First-principles data

According to r²SCAN+rVV10, LiRh (P-6m2, No. 187) has a density of states within about 0.2 eV of the Fermi level of 0.806 states/eV per atom.
At the PBEsol level, CdSnSe2 (P4/mmm, No. 123) shows a density of states within about 0.2 eV of the Fermi level of 0.193 states/eV per atom and a mean Fermi velocity of 7.410 10⁵ m/s.
At the LDA level, Zr2CO (R-3m, No. 166) (using the Zr2CN cell parameters) shows a density of states within about 0.2 eV of the Fermi level of 0.293 states/eV per atom and a mean Fermi velocity of 7.167 10⁵ m/s.
At the PBEsol level, ordered Zr0.5Ti0.5C (P4/mmm, No. 123) shows a density of states within about 0.2 eV of the Fermi level of 0.161 states/eV per atom, a mean Fermi velocity of 4.989 10⁵ m/s, a Drude plasma energy (mean over directions) of 3.334 eV, a Drude plasma energy (in the basal plane) of 3.304 eV, a Drude plasma energy (along c) of 3.394 eV and a resistivity times mean free path, ρλ (mean over directions) of 26.36 10⁻¹⁶ Ω m².
At the r²SCAN+D3(BJ)-ATM level, Heusler TiCu2Al (-1% equibiaxial strain in (110)) shows a density of states within about 0.2 eV of the Fermi level of 0.388 states/eV per atom, a mean Fermi velocity of 5.419 10⁵ m/s, an energy relative to the unstrained cell of 2.663 meV/atom and a mean in-plane stress, positive in tension of -3.307 GPa.
According to r2SCAN, SrHg2Ge2 (I4/mmm) has a density of states within about 0.2 eV of the Fermi level of 0.358 states/eV per atom.
According to LDA (VWN), CaAg5Si (P4/mmm, No. 123) (using the CaPd5Si cell parameters) has a density of states within about 0.2 eV of the Fermi level of 0.366 states/eV per atom.
At the LDA level, TiWSi (P4/nmm, No. 129) (using the TiVSi cell parameters) shows a density of states within about 0.2 eV of the Fermi level of 0.491 states/eV per atom.
At the LDA level, Sc2MnOs2Sn (P-3m1, No. 164) shows a density of states within about 0.2 eV of the Fermi level of 0.687 states/eV per atom, a spin polarisation near the Fermi level of -58.63 % and a largest spin moment on one atom of 2.904 μB.
At the HSE06 level, Hf2Ti2As (P-3m1) shows a density of states within about 0.2 eV of the Fermi level of 0.469 states/eV per atom.
According to LDA, TaZrCrRu (P4mm, No. 99) has a density of states within about 0.2 eV of the Fermi level of 0.800 states/eV per atom, a mean Fermi velocity of 3.580 10⁵ m/s, a spin polarisation near the Fermi level of -2.96 % and a largest spin moment on one atom of 0.439 μB.
According to LDA, La2InGa3Al4 (Amm2, No. 38) has a density of states within about 0.2 eV of the Fermi level of 0.508 states/eV per atom.
At the HSEsol level, Ti2N (Pmmn) shows a density of states within about 0.2 eV of the Fermi level of 0.502 states/eV per atom.
According to optB88-vdW, Nb3TiC2Ge2 (P3m1) has a density of states within about 0.2 eV of the Fermi level of 0.511 states/eV per atom.
At the PBEsol+SOC level, Pt2CuAl4 (P4/mmm, No. 123) shows a density of states within about 0.2 eV of the Fermi level of 0.301 states/eV per atom.
According to HSE06, Bi2Pd (Fm-3m, No. 225) has a density of states within about 0.2 eV of the Fermi level of 0.296 states/eV per atom and a mean Fermi velocity of 9.864 10⁵ m/s.